DFT results

OsAl intermetallic (Pm-3m, no. 221), interstitial I (Iᵢ) diffusion, I kicks out a host Al in its rest configuration, highest-energy saddle point for 3D diffusion, 3×Os and 6×Al around I, displaced host Os by r²SCAN → shortest I-Os interatomic distance 2.33 Å, shortest I-Al interatomic distance 2.38 Å, distance from I to the nearest ideal Os lattice site (vacant) 1.11 Å, jump length of I 1.55 Å